Simulation summary

| crystal | symmetry | method | volume [Å³ per atom] |
|---|---|---|---|
| Ac2 Cu1 | C2/m | r2SCAN+rVV10 | 33 |